DFT results

At the r2SCAN+rVV10 level, Be5Te3Se2 in C2 shows a volume of 20.2 Å³/atom.
At the r2SCAN+rVV10 level, GeSe2 in P-3m1 shows a shear modulus of 22 GPa and a Young's modulus of 56 GPa. As measured, GeSe2 (amorphous) has a shear modulus of 11 GPa and a Young's modulus of 27.5 GPa.
At the r²SCAN level, Ba4InTaO8 in Cmmm shows a lattice thermal conductivity along a at 300 K by the Boltzmann equation in r2SCAN of 3.57 W/(m K), a lattice thermal conductivity along b at 300 K by the Boltzmann equation in r2SCAN of 2.65 W/(m K), a lattice thermal conductivity along c at 300 K by the Boltzmann equation in r2SCAN of 3.44 W/(m K), a free path beyond which half of the heat is carried at 300 K by the Boltzmann equation in r2SCAN of 23.9 nm, a mean lattice thermal conductivity with one isotope of each element at 300 K by the Boltzmann equation in r2SCAN of 3.22 W/(m K) and a share of the heat-carrying phonons' scattering that is by four-phonon collisions at 300 K by the Boltzmann equation in r2SCAN of 14.3 %.
According to HSE06, on the structure from r2SCAN, AgGaSe4Sn in I-4 has an electronic permittivity in HSE06 of 6.83.